Simulation summary

Mg<sub>8</sub>Hg<sub>3</sub>RuS<sub>12</sub> [No. 1] by DFT (r2SCAN) -> largest atomic moment 2.52 μB, magnetisation 0.00 T, lead of parallel spins over the best other order -12 meV per magnetic atom
La3RuGe3 [Cmcm] by DFT (r2SCAN) (remark: the magnetic order is undecided) -> largest atomic moment 0.15 μB, magnetisation 0.03 T, size of the spin polarisation at Fermi level 4 %
Gd3InTa12O36 [Cm] by DFT (r2SCAN) (remark: the magnetic order is undecided) -> largest atomic moment 6.88 μB, magnetisation 0.13 T, lead of parallel spins over the best other order 0.0 meV per magnetic atom
Fe<sub>10</sub>Al<sub>6</sub>B [No. 162] by DFT (r2SCAN) -> largest atomic moment 2.54 μB, magnetisation 1.30 T, size of the spin polarisation at Fermi level 49 %, lead of parallel spins over the best other order 106 meV per magnetic atom
UNiRu<sub>2</sub> [No. 123] by DFT (r2SCAN) (remark: the magnetic order is undecided) -> largest atomic moment 0.34 μB, magnetisation 0.10 T, size of the spin polarisation at Fermi level 22 %
GdMoO4F [P21/c] by DFT (r2SCAN) (remark: the magnetic order is undecided) -> largest atomic moment 6.85 μB, magnetisation 0.00 T, lead of parallel spins over the best other order 0.0 meV per magnetic atom
PdGa<sub>3</sub>(NO<sub>2</sub>)<sub>4</sub>(NO<sub>3</sub>)<sub>16</sub> [No. 5] by r²SCAN+rVV10 (remark: the magnetic order is undecided) -> largest atomic moment 1.56 μB, magnetisation 0.04 T, lead of parallel spins over the best other order 0.0 meV per magnetic atom
Co3Pt4 [I4/mmm] by DFT (r2SCAN) -> largest atomic moment 2.25 μB, magnetisation 0.90 T, size of the spin polarisation at Fermi level 57 %, lead of parallel spins over the best other order 13 meV per magnetic atom
Ba24Sr11CuO36 [Pm] by r²SCAN0 (remark: the magnetic order is undecided) -> largest atomic moment 0.71 μB, magnetisation 0.01 T
Mg<sub>3</sub>Fe<sub>4</sub>V<sub>6</sub>O<sub>24</sub> [No. 2] by r²SCAN+U -> largest atomic moment 3.96 μB, magnetisation 0.00 T, lead of parallel spins over the best other order -12 meV per magnetic atom
NaBa<sub>3</sub>Mg<sub>8</sub>(PO<sub>4</sub>)<sub>8</sub> [No. 2] by r²SCAN0 (remark: the magnetic order is undecided) -> largest atomic moment 0.22 μB, magnetisation 0.01 T
HfGa26As27 [F-43m] by DFT (r2SCAN) -> largest atomic moment 0.30 μB, magnetisation 0.01 T, size of the spin polarisation at Fermi level 91 %, lead of parallel spins over the best other order 16 meV per magnetic atom
Y<sub>8</sub>Sc<sub>23</sub>TcO<sub>48</sub> [No. 3] by DFT (r2SCAN) (remark: the magnetic order is undecided) -> largest atomic moment 1.23 μB, magnetisation 0.02 T, lead of parallel spins over the best other order 0.0 meV per magnetic atom
TaGe<sub>32</sub>Si<sub>31</sub> [No. 215] by DFT (r2SCAN) (remark: the magnetic order is undecided) -> largest atomic moment 0.48 μB, magnetisation 0.01 T, lead of parallel spins over the best other order -1 meV per magnetic atom
Y<sub>7</sub>Ru<sub>2</sub>Te<sub>2</sub> [No. 44] by DFT (r2SCAN) -> largest atomic moment 0.31 μB, magnetisation 0.07 T, size of the spin polarisation at Fermi level 17 %
Mg<sub>23</sub>Zn<sub>8</sub>ReTe<sub>32</sub> [No. 111] by r²SCAN+rVV10 -> largest atomic moment 3.07 μB, magnetisation 0.00 T, lead of parallel spins over the best other order -1 meV per magnetic atom